Simulation summary

When Al2Ga2Mn3(100) (C2/m) (12.1 Å thick) is calculated with N12, the work function Φ is 4.17 eV.

When CuZrLa(001) (Cmcm) (4.9 Å thick) is calculated with BLYP, the work function Φ is 1.96 eV.

When Ga2Ni4Y2Sr(010) (C2/m) (4.1 Å thick) is calculated with DFT-r2SCAN, the work function Φ is 2.69 eV.

When the (101) surface of Ag3Te2 (P-421m) (8.3 Å film) is calculated with AM05, the work function Φ is 5.05 eV.